Computed values

1. GaAl2As3 in Imm2, 6 GPa: LDA hole effective mass (harmonic mean over directions) 0.217 m₀
2. HgZn2S3 in P3m1, +0.5% equibiaxial strain in (0001): PBEsol hole effective mass (harmonic mean over directions) 0.298 m₀, ΔE vs. the undeformed cell 0.309 meV/atom, average in-plane stress (σxx + σyy)/2 (tensile > 0) 0.576 GPa
3. YIn5N6 in P-3m1: r2SCAN (remark: doubtful) hole effective mass (harmonic mean over directions) 0.457 m₀
4. TaVSe5 in Pm: PBE (remark: doubtful: the gap is so narrow that the bands may be inverted) hole effective mass (harmonic mean over directions) 1.400 m₀
5. ordered In0.5Al0.5N in P3m1, +0.5% equibiaxial strain in (0001): PBEsol hole effective mass (harmonic mean over directions) 0.400 m₀, ΔE vs. the undeformed cell 0.622 meV/atom, average in-plane stress (σxx + σyy)/2 (tensile > 0) 1.478 GPa
6. α-Cr2O3, -1% equibiaxial strain in (10-10): PBEsol (remark: doubtful) hole effective mass (harmonic mean over directions) 5.383 m₀
7. HfSnSi2O8 in P2: PBE (remark: doubtful) hole effective mass (harmonic mean over directions) 2.562 m₀
8. Ca2TiSnO6 in P4/mmm, at 9 GPa: PBEsol (remark: doubtful) hole effective mass (harmonic mean over directions) 1.104 m₀
9. ordered Ge1.5Si1.5N4 in P-6, +0.5% equibiaxial strain in (0001): optB88-vdW (remark: doubtful) hole effective mass (harmonic mean over directions) 4.236 m₀
10. α-Si3N4, +1.6% equibiaxial strain in (11-20): GFN1-xTB (tight binding) (remark: doubtful) hole effective mass (harmonic mean over directions) 2.406 m₀
11. BaPbTi2O6 in Pm: PBE hole effective mass (harmonic mean over directions) 0.611 m₀
12. marcasite-type OsSb2: PBEsol hole effective mass (harmonic mean over directions) 0.410 m₀
13. ordered ZnS0.2Te0.8 in R3m, +1.2% equibiaxial strain in (0001): PBEsol hole effective mass (harmonic mean over directions) 0.195 m₀, ΔE vs. the undeformed cell 2.279 meV/atom, average in-plane stress (σxx + σyy)/2 (tensile > 0) 1.244 GPa
14. Ca2AuN in Fm-3m, 10 GPa: WC (remark: doubtful: the gap is so narrow that the bands may be inverted) hole effective mass (harmonic mean over directions) 0.219 m₀
15. PbSiCTe in R3m, 2 GPa: r2SCAN (remark: doubtful: the gap is so narrow that the bands may be inverted) hole effective mass (harmonic mean over directions) 0.519 m₀
16. β-quartz SiO2, uniaxially strained by -1% along [0001]: r2SCAN (remark: doubtful) hole effective mass (harmonic mean over directions) 2.395 m₀
17. LaScAl2O6 in R32: PBEsol hole effective mass (harmonic mean over directions) 0.982 m₀
18. HgSO4 in F-43m: PBE (remark: doubtful) hole effective mass (harmonic mean over directions) 7.046 m₀
19. Rb3BrI2 in P4/mmm: PBEsol hole effective mass (harmonic mean over directions) 0.899 m₀, GH 7.81 GPa, Young's modulus (Voigt–Reuss–Hill average) 19.89 GPa, C11 32.46 GPa, C12 5.49 GPa
20. ordered GaTe0.25Se0.75 in P3m1, uniaxially strained by -2.4% along [11-20]: PBE+D3(BJ) hole effective mass (harmonic mean over directions) 0.254 m₀, ΔE vs. the undeformed cell 4.064 meV/atom, uniaxial stress (tension positive) -2.061 GPa
21. ordered SnS1.25Se0.75 in Cm: PBE+D3(BJ) (remark: doubtful) hole effective mass (harmonic mean over directions) 0.680 m₀
22. ordered Cs0.5Rb0.5I in P4/mmm: rSCAN (remark: doubtful) hole effective mass (harmonic mean over directions) 1.167 m₀
23. ordered Sn0.2Si0.8C in R3m, uniaxially strained by -1.6% along [0001]: GFN1-xTB (tight binding) hole effective mass (harmonic mean over directions) 1.254 m₀, ΔE vs. the undeformed cell 3.795 meV/atom, uniaxial stress (tension positive) -6.542 GPa
24. PbHgSSe in Pmm2: GLLB-SC (remark: doubtful) hole effective mass (harmonic mean over directions) 0.884 m₀
25. Ta2O5 in Pmmn, uniaxially strained by -0.75% along [010]: r2SCAN hole effective mass (harmonic mean over directions) 2.193 m₀, ΔE vs. the undeformed cell 0.611 meV/atom, uniaxial stress (tension positive) -1.912 GPa
26. ordered Ga0.75Al0.125In0.125P in Pm, uniaxially strained by +1.6% along [010]: GLLB-SC hole effective mass (harmonic mean over directions) 0.251 m₀
27. TiSiC2 in P6_3mc: mBJ hole effective mass (harmonic mean over directions) 0.655 m₀
28. AlPb2TaO6 in Pmm2: PBE hole effective mass (harmonic mean over directions) 0.472 m₀
29. ScAl3O6 in P-3m1, 8 GPa: TPSS hole effective mass (harmonic mean over directions) 0.807 m₀
30. delafossite CuYO2 in R-3m: PBEsol (remark: doubtful) hole effective mass (harmonic mean over directions) 1.608 m₀
31. InGaZnO4 in R3m, +0.8% equibiaxial strain in (0001): PBE (remark: doubtful) hole effective mass (harmonic mean over directions) 0.996 m₀
32. ZrSiO4 in C2: PBE (remark: doubtful) hole effective mass (harmonic mean over directions) 2.288 m₀